Calculated properties

When orthorhombic ClCr2FO2 (Pmm2) is calculated with r2SCAN+U+rVV10, the average volume per atom is 13.3 A^3/atom.
When LiBa2AsO (P21/m) is calculated with r2SCAN+rVV10, the average volume per atom is 24.7 A^3/atom.
When orthorhombic Cu11P3 (Amm2) is calculated with r2SCAN meta-GGA, the average volume per atom is 11.8 A^3/atom.
We ran r2SCAN meta-GGA on tetragonal GdO4Pd2 (I4_1/a) and found that its average volume per atom is 12.1 A^3/atom.
We ran r2SCAN meta-GGA on Fr3(B12H12)I (R-3m) and found that its average volume per atom is 14.9 A^3/atom.
We ran r2SCAN+U+rVV10 on CsPbVI6 (P1) and found that its average volume per atom is 40.3 A^3/atom.
When cubic AgCr4InTe8 (F-43m) is calculated with r2SCAN+rVV10, the average volume per atom is 27.6 A^3/atom.
We ran r2SCAN meta-GGA on hexagonal AuBiC2Y4 (P-6m2) and found that its average volume per atom is 21.8 A^3/atom.